Simulation summary

With rev-vdW-DF2, we obtain for an isolated Mo atom adsorbed on 1L-WS2 at +3% biaxial strain (remark: the same calculation in r2SCAN+rVV10 missed its lab check on barriers; the adatom is metastable, as it's lower once it enters or rearranges the surface; it may sink or react before it hops; assumes that the spin changes freely along the path) a hopping diffusion barrier in the easiest direction of 1.496 eV.
With r2SCAN+rVV10, we obtain for a single W adatom on Cu(100) with a quarter monolayer of I (remark: not checked against measurements; it may sink or react before it hops; the added element's arrangement is assumed) a hopping diffusion barrier in the easiest direction of 0.630 eV.
Calculations on one adsorbed Ni atom on an Pd(100) substrate with GGA-PBEsol (remark: the same calculation in r2SCAN+rVV10 missed its lab check on barriers) yield a hopping diffusion barrier in the easiest direction of 0.976 eV and a barrier for exchange with a surface atom of 0.684 eV.
Calculations on a single Ga adatom on bare TiN(100) with rev-vdW-DF2 (remark: the same calculation in r2SCAN+rVV10 missed its lab check on barriers; the program warned about an electronic state) yield a hopping diffusion barrier in the easiest direction of 0.299 eV.
Calculations on a single Mn adatom on W(110) under 3% of biaxial tension with GGA-PBEsol (remark: not checked against measurements; functionals disagree on its spin) yield a hopping diffusion barrier in the easiest direction of 0.411 eV.
With RPBE, we obtain for one adsorbed Ta atom on an Ir(100) substrate (remark: the same calculation in r2SCAN+rVV10 missed its lab check on barriers) a hopping diffusion barrier in the easiest direction of 1.457 eV and a barrier for exchange with a surface atom of 1.119 eV.
With RPBE, we obtain for one adsorbed Mg atom on an Ag(111) substrate (remark: the same calculation in r2SCAN+rVV10 missed its lab check on barriers) a hopping diffusion barrier in the easiest direction of 0.032 eV.
With GGA-PBEsol, we obtain for one adsorbed Hf atom on an Mo(100) substrate (remark: the same calculation in r2SCAN+rVV10 missed its lab check on barriers; probably depends on the cell's size) a hopping diffusion barrier in the easiest direction of 0.978 eV and a barrier for exchange with a surface atom of 1.545 eV.